Simulation summary

r2SCAN + spin-orbit coupling run on tricalcium disilicate (Ca3Si2O7) (space group P21/c), hole-type charge carriers finished: thermopower at 900 K for a doping level of 1e+18 cm⁻³ = 776 uV/K, thermopower at 900 K for a doping level of 1e+19 cm⁻³ = 577 uV/K, thermopower at 900 K for a doping level of 1e+20 cm⁻³ = 379 uV/K, thermopower at 900 K for a doping level of 1e+21 cm⁻³ = 185 uV/K